Computed values

LAK on r2SCAN geometries predicts that an In atom (bonded to 4 O; to 5 O without the defect; 3.81 Å from the defect) at interstitial H (charge +1; as a hydroxyl; nearest metals Zn at 2.5 Å, In at 2.7 Å, Zn at 3.0 Å, Zn at 3.1 Å and Ga at 3.4 Å) in amorphous InGaZnO4 of low density (5.24 g/cm³) (remark: such values missed their lab check, which had only other elements; a learned potential made the glass; includes a lasting rearrangement of the glass) has a quadrupole coupling C_Q of ¹¹⁵In of 320 MHz.
PBEsol on r2SCAN geometries predicts that one impact of a neutral 50 eV Ar atom on dimerized Si(100) (2×1) with a single H chemisorbed on every dimer atom (incident at 75° from the normal, on a line that passes 1.61 Å from H 1.4 Å above the top and 0.75 Å from H 1.4 Å above the top, slab at 0 K) (remark: not checked against measurements; one trajectory, not a mean) has a lasting energy change (of the relaxed slab and whatever left it, at rest, over the untouched slab and the free projectile) of 2.54 eV.
DD-RSH-CAM gives interstitial N in Al4Sb3As (P-43m) (an ordered alloy) (remark: a lower state may be missing; this method missed its lab check on levels) a zero phonon line (hole capture at charge -1) of 0.93 eV, a relaxation energy (hole capture at charge -1) of 0.25 eV, a mean phonon energy (hole capture at charge -1) of 37 meV, a classical barrier to nonradiative capture (hole capture at charge -1) of 0.48 eV, an emission peak if radiative (hole capture at charge -1) of 0.68 eV and an emission width at 300 K (hole capture at charge -1) of 0.29 eV.
RPBE on r2SCAN geometries predicts that Ir migration by the vacancy mechanism in RuSi (Pm-3m) (on Ru's site, paired with a vacancy of Ru) (remark: the same calculation in r2SCAN missed its lab check; an upper bound) has an activation energy of diffusion at a fixed vacancy concentration of 3.50 eV.